DFT results

| Formula | Space group | System | Functional | Remark | Result |
|---|---|---|---|---|---|
| ZnCd3S3Se | P1 | P1 chemical order, 46% hetero-pairs | SevenNet-0+D3(BJ) (machine-learned potential) | - | E_form -0.68 eV/atom |
| Ba3TaTi2O9 | P4/mmm | -4.5% uniaxial strain along [100], other dimensions held | DFT-PBE | - | maximum site-projected spin moment 0.000 Bohr magnetons; strain energy 30.70 meV/atom; axial stress under uniaxial loading (tensile positive) -17.06 GPa |
| HfMoN2 | P3m1 | (0001) plane strained biaxially by -0.8% | MACE-MPA-0 (machine-learned potential) | - | strain energy 1.790 meV/atom; average of the two in-plane principal stresses (tension taken as positive) -3.274 GPa |
| cuprite Cu2O | - | uniaxial strain ε = +2% along [111] | rigid-ion Morse (force field) | - | frequency of the lowest Γ-point optical mode (negative values denote imaginary frequencies) -29.40 cm-1 |
| Y4P2O3 | P-6m2 | - | SevenNet-0+D3(BJ) (machine-learned potential) | - | V/N 18.5 A^3/atom |
| K6NbSbSe8 | R3 | - | DFT (r2SCAN) | - | V/N 32.6 A^3/atom |
| TaNbN2 | P-6 | +3% uniaxial strain along [0001], other dimensions held | PBE+rVV10L | - | DOS near E_F (about ±0.4 eV) 0.140 states/eV per atom |
| HfNiGe2 | Pmn2_1 | uniaxial strain ε = +2.4% along [001] | DFT-PBEsol | - | DOS near E_F (about ±0.2 eV) 0.406 states/eV per atom; strain energy 4.266 meV/atom; axial stress under uniaxial loading (tensile positive) 3.676 GPa |
| Sc2CuGeN4 | P-6m2 | at the lattice parameters of Sc2CuSiN4 | DFT-PBEsol | - | avg. NN distance r_NN 1.976 Å; average distance from the Ge site to its 5 nearest neighbors 1.966 Å |
| CsCl-type BeNi | - | - | DFT-PBEsol | - | V/N 8.7 A^3/atom |
| ordered AlP0.25As0.75 | Pmm2 | (001) plane strained biaxially by +2% | r2SCAN+D3(BJ) | - | conduction-band effective mass 0.34 m_0 |
| ordered In0.5Al0.5Sb | P3m1 | (0001) plane strained biaxially by +1% | GW (G₀W₀@PBE) | - | computed minimum vertical band gap 0.884 eV |
| Y3AlP4 | Pm-3m | - | DFT (r2SCAN) | - | VRH Poisson's ratio 0.234; aggregate compressional wave velocity V_P 6.409 km s⁻¹; shear sound speed (polycrystalline) 3.776 km s⁻¹; Debye temperature from elastic wave velocities 445.8 K |
| Al3B5N8 | Pmm2 | - | DFT (LDA) | doubtful | direction-averaged hole mass m_h (harmonic mean) 1.094 m_0 |
| NaAgClI | P4/mmm | - | revPBE | - | E_form -1.04 eV/atom |
| Al3NbO7 | Cmmm | - | SevenNet-0 (machine-learned potential) | - | frequency of the lowest Γ-point optical mode (negative values denote imaginary frequencies) -352.3 cm-1 |